First-principles data

| Compound | System | Method | Remark | Result |
|---|---|---|---|---|
| the reaction Ru(Me-amd)2(CO)2* → Ru(Me-amd)2(CO)* + CO* on Ru(0001) precovered with 5.0 CH3 per nm² | 1.59 nm² cell, Me-amd: N,N'-dimethylacetamidinate | r2SCAN+rVV10//rev-vdW-DF2 | the same calculation in rev-vdW-DF2 missed its lab check on clean surfaces' barriers; any barrier to entering the layer is left out | apparent activation barrier, referenced to the gas-phase reactant -1.98 eV |
| SiH4(a) → SiH3(a) + H(a) on Si-terminated TaSi2(10-12) predosed to a coverage of 17.7 Ta atoms/nm² | 1.53 nm² surface supercell | optB88-vdW//rev-vdW-DF2 | the same calculation in rev-vdW-DF2 missed its lab check on clean surfaces' barriers; the layer has a lower arrangement that the search missed | apparent activation barrier, referenced to the gas-phase reactant -2.48 eV |
| CH3OH* → CH2OH* + H* step on Mo(110) with a PhCH3 precoverage of 1.1 nm⁻² | 1.75 nm² surface supercell | RPBE//rev-vdW-DF2 | any barrier to entering the layer is left out | apparent activation barrier, referenced to the gas-phase reactant 0.80 eV |
| dissociation of adsorbed HCOOH into adsorbed CHOH and O on Ir(211) at an EtCp precoverage of 1.6 nm⁻² | 1.82 nm² surface supercell | RPBE//rev-vdW-DF2 | any barrier to entering the layer is left out | apparent activation barrier, referenced to the gas-phase reactant 0.42 eV |
| dissociation of adsorbed SiH2I2 into adsorbed SiHI2 and adsorbed H on the Si-terminated (011) surface of PtSi (b < a < c setting) precovered with 5.1 F per nm² | 1.58 nm² surface supercell | rev-vdW-DF2 | this method missed its lab check on clean surfaces' barriers; any barrier to entering the layer is left out | apparent activation barrier, referenced to the gas-phase reactant 0.01 eV |
| NbSi2(10-12) surface reaction Nb(CH3)3Cl2* → Nb(CH2)(CH3)2Cl2* + H* (Si-terminated slab, 13.7 at./nm² of preadsorbed Si) | 1.53 nm² surface supercell | r2SCAN+rVV10//rev-vdW-DF2 | the same calculation in rev-vdW-DF2 missed its lab check on clean surfaces' barriers; the layer has a lower arrangement that the search missed | apparent activation barrier, referenced to the gas-phase reactant 0.50 eV |
| the reaction Co(iPr-amd)2* → Co(CH3CH(CH3)NC(CH3)NC(CH3)CH3)(iPr-amd)* + H* on Co/Si-terminated CoSi(100) precovered with 3.8 I per nm² | 1.56 nm² cell, iPr-amd: N,N'-diisopropylacetamidinate | optB88-vdW//rev-vdW-DF2 | the same calculation in rev-vdW-DF2 missed its lab check on clean surfaces' barriers; the program warned about an electronic state; the search may have missed a lower arrangement of the layer; any barrier to entering the layer is left out | apparent activation barrier, referenced to the gas-phase reactant -1.60 eV |
| the reaction Al(CH3)2Cl* → Al(CH3)2* + Cl* on Al-terminated RuAl(100) precovered with 13.0 F per nm² | 1.07 nm² cell | rev-vdW-DF2 | this method missed its lab check on clean surfaces' barriers; the layer rearranges into a higher form than its reference, and a lower one may exist; any barrier to entering the layer is left out | apparent activation barrier, referenced to the gas-phase reactant -1.11 eV |
| the reaction Rh(C2H4)2(acac)* → Rh(CH3C(O)CHC(CH2)O)(C2H4)2* + H* on Rh(211) precovered with 1.7 acac per nm² | 1.78 nm² cell, acac: acetylacetonate | RPBE//rev-vdW-DF2 | any barrier to entering the layer is left out | apparent activation barrier, referenced to the gas-phase reactant 2.71 eV |
| surface reaction ScBr3(ads) → ScBr2(ads) + Br(ads) on Al3Sc(111) (Al/Sc termination, Al precoverage 16.4 nm⁻²) | 1.16 nm² surface supercell | rev-vdW-DF2 | this method missed its lab check on clean surfaces' barriers; the barrier may be too high, as the path starts above the reactants' lowest state | apparent activation barrier, referenced to the gas-phase reactant -1.89 eV; TS energy shift, covered minus clean surface, gas-referenced 0.53 eV |
| Cl loss from SiCl4* to give SiCl3* and Cl* on the Si-terminated (112) facet of tetragonal-phase WSi2 already covered by 4.8 Cl adatoms per nm² | 1.24 nm² surface supercell | RPBE//rev-vdW-DF2 | the barrier may be too high, as the path starts above the reactants' lowest state; the surface itself rearranges; the layer rearranges into a higher form than its reference, and a lower one may exist | apparent activation barrier, referenced to the gas-phase reactant 3.16 eV |
| the reaction SiHCl3* → SiHCl2* + Cl* on Si-terminated Mo3Si(110) precovered with 3.0 CO per nm² | 1.35 nm² cell | RPBE//rev-vdW-DF2 | any barrier to entering the layer is left out; DFT didn't follow the whole path | apparent activation barrier, referenced to the gas-phase reactant 0.50 eV |
| Ti(CH3)Cl3(ads) → TiCl3(ads) + CH3(ads) on Al3Ti(110) (Al termination, H precoverage 17.1 nm⁻²) | 1.4 nm² surface supercell | RPBE//rev-vdW-DF2 | the saddle has no imaginary mode on a rigid slab; the layer rearranges into a higher form than its reference, and a lower one may exist; the search may have missed a lower arrangement of the layer; any barrier to entering the layer is left out | apparent activation barrier, referenced to the gas-phase reactant 0.41 eV |
| reaction cod* → cyclo[CCH2CH2CHCHCH2CH2CH]* + H* on Al/Cu-terminated θ-CuAl2(101) | cod: 1,5-cyclooctadiene | RPBE//rev-vdW-DF2 | - | apparent activation barrier, referenced to the gas-phase reactant 1.60 eV |
| hydrogen transfer to the surface (SiHCl3* → SiCl3* + H*) on Si-terminated C54-TiSi2(111) with an initial Cl adatom density of 10.3 nm⁻² | 1.36 nm² surface supercell | optB88-vdW//rev-vdW-DF2 | the same calculation in rev-vdW-DF2 missed its lab check on clean surfaces' barriers; the layer has a lower arrangement that the search missed; the barrier may be too high, as the path starts above the reactants' lowest state; the surface itself rearranges; counts from the reactant's rearranged layer; the top may be too high, as its layer is in a higher form than the reactant's; may include a further rebuilding of the surface; a lower path, on which other bonds change too, may exist | apparent activation barrier, referenced to the gas-phase reactant 1.08 eV |
| dissociation of adsorbed Al(N(CH3)2)2(Cp) into Al(N(CH3)2)(Cp) and N(CH3)2, both adsorbed, on Al-terminated Ni2Al3(10-11) | - | RPBE//rev-vdW-DF2 | - | apparent activation barrier, referenced to the gas-phase reactant -0.44 eV |